trigonal La3LuS6 in P3m1, no. 156 was studied in GGA-PBEsol, where its c13 equals 54.91 GPa, its c33 equals 61.07 GPa, its c44 equals 42.41 GPa, its VRH Poisson's ratio equals 0.367, its polycrystalline longitudinal sound velocity equals 4.111 km/s and its S-wave velocity of the polycrystalline material equals 1.884 km/s.